Computed values

hexagonal HfRhSn in No. 189 / r2SCAN / N(EF) 0.25 per eV per atom
tetragonal LiAlI4 in No. 82 / r2SCAN+rVV10 / bulk modulus B0 10 GPa
triclinic Ba2GaAmSe5 in No. 2 / r2SCAN+rVV10 / average Ba Bader charge 1.47 e / average Ga Bader charge 1.01 e / average Am Bader charge 1.66 e / average Se Bader charge -1.12 e
monoclinic C8H16N2O2 in No. 14 / r2SCAN+rVV10 / me* (8° from [001]) 5.2 m0 / conduction-band effective mass 8° off the bc-plane normal 8.1 m0 / me* along b 11 m0